Simulation summary

orthorhombic Sc<sub>2</sub>SiS in Cmcm was studied in DFT (r2SCAN), where its 300 K resistivity of 8-nm-wide square nanowires from r2SCAN, corrected for spin-orbit interaction where applicable equals 42.3 micro-ohm cm, its r2SCAN Drude scattering time τ of electrons at room temperature, including any SOC correction equals 13.7 fs, its electrical resistivity due to phonon scattering at 77 K in the Ziman approximation, using r2SCAN with any correction for spin-orbit interaction equals 4.08 micro-ohm cm, its unscreened plasma frequency ω<sub>p</sub> from the r²SCAN functional equals 3.03 eV, its temperature coefficient of the phonon-limited resistivity at room temperature (r2SCAN, with any spin-orbit correction) equals 0.390 % per K and its r2SCAN electrical resistivity anisotropy ratio (max/min, including any SOC correction) equals 1.75.
Within DFT (r2SCAN), Pb6TeO12 in R3 is found to have a mean atomic volume of 15.0 A^3/atom.
Within DFT (r2SCAN), triclinic Sb(BO<sub>3</sub>)(TeO<sub>3</sub>) in P-1 is found to have a clamped-ion permittivity ε<sub>∞</sub> computed with the r2SCAN functional of 3.73.
Na4AuBi in I41/amd was studied in DFT (r2SCAN), where its net spin moment equals 0.00 μ_B/atom.